DFT results

PET-OMAD-S+D3(BJ) (machine-learned potential) gives HfSe$_2$Br$_2$ [C2/m, no. 12] (remark: without LO-TO splitting) a highest phonon wavenumber at q = 0 (without LO–TO splitting) of 302 cm^-1.